Computed values

| Formula | Space group | Theory | Remark | Result | observed |
|---|---|---|---|---|---|
| intermetallic AuInAl | P4/nmm, no. 129 | r2SCAN meta-GGA | - | states at the Fermi level per eV per atom of its element (Au 5d) 0.051; states at the Fermi level per eV per atom of its element (In 5s) 0.051; states at the Fermi level per eV per atom of its element (In 5p) 0.32; states at the Fermi level per eV per atom of its element (Al 3p) 0.28 | - |
| intermetallic Sc6RuSn2 | P-62m, no. 189 | r2SCAN meta-GGA | - | absorption of a small sphere in water (400 to 700 nm) 15 μm²/μm³; absorption of a small sphere in water (700 to 1350 nm) 7.0 μm²/μm³ | - |
| Zr2PbC | P63/mmc | r2SCAN meta-GGA | - | bulk modulus 125 GPa | - |
| Np3O8F2 | P-1, no. 2 | r2SCAN+rVV10 shifted to the HSE06 gap | - | onset of direct absorption at 1 per μm 3.54 eV; computed onset above band gap 0.18 eV; onset of direct absorption at 10 per μm 4.40 eV; direct absorption at 589 nm 0.00 per μm; efficiency of an ideal solar cell 0.5 μm thick by direct absorption 0.7 % | - |
| intermetallic Sc2Pt2Sn | P4/mbm, no. 127 | r2SCAN meta-GGA | - | mean Bader charge (Sc) 1.66 e; mean Bader charge (Pt) -1.59 e; mean Bader charge (Sn) -0.15 e | - |
| intermetallic Pd4CuAg3 | I4/mmm, no. 139 | r2SCAN meta-GGA | - | interband ε2 (0.5 eV) 3.9; interband ε2 (0.75 eV) 13; interband ε2 (1 eV) 19; interband ε2 (1.25 eV) 19; interband ε2 (1.5 eV) 17; interband ε2 (2 eV) 14 | - |
| intermetallic Y4Pt2Zn | R-3m, no. 166 | r2SCAN meta-GGA | - | reflectance (450 nm) 30 %; reflectance (550 nm) 47 %; reflectance (633 nm) 58 %; reflectance (650 nm) 59 % | - |
| zirconium triselenide (ZrSe3) | Cmcm, no. 63 | r2SCAN+rVV10 | elastically unstable | density 5.57 g/cm³ | - |
| zinc gallium telluride (ZnGa2Te4) | P-42m, no. 111 | r2SCAN+rVV10 | - | energy above hull 7 meV/atom; cohesive energy 2.98 eV/atom; density 5.67 g/cm³; formation energy with spin-orbit coupling -0.431 eV/atom | ZnGa2Te4 (defect chalcopyrite, I-4): density 5.67 g/cm³ (structure uncertain) |
| intermetallic La2AuGaAl6 | P4mm, no. 99 | r2SCAN meta-GGA | - | reflectance (450 nm) 56 %; reflectance (550 nm) 59 %; reflectance (633 nm) 62 %; reflectance (650 nm) 61 % | - |
| thallium uranium neptunium telluride (Tl3UNp2Te6) | C2/m, no. 12 | r2SCAN+rVV10 | - | magnetisation 0.30 T | - |
| intermetallic LaAg4ZnAl2 | R-3m, no. 166 | r2SCAN meta-GGA | - | wavelength (dip in reflectance) 420 nm; reflectance (dip in reflectance) 50 % | - |